{"formula": "Ga3≡As• dangling bond near the HfO2/GaAs(110) interface", "case": "1.2 Å into the GaAs from interface 2, the lower (110) face of GaAs against HfO2, total charge 0, reaction: As• + HF → As-F + H", "xc": "LC-ωPBE", "remark": "one path at one site in one model; the dangling bond's spin starts on another atom; the released atom ends up bonded, not free; an end point may not be fully relaxed; the path dips below its start; the reactants have a lower arrangement; not checked against measurements", "energy of the initial state relative to the neutral dangling bond alone and HF in the gas [eV]": 0.25}